Simulation summary

DFT (PBE) gives Na4Li2MnBrCl7 in P4_2/mmc, tetragonal (pair arrangement: intermediate) a minimum Br–Br separation of 5.546 Å.